Calculated properties

## monoclinic BeNi2Si (P21, No. 4)
r²SCAN results
bulk modulus B_0: 204 GPa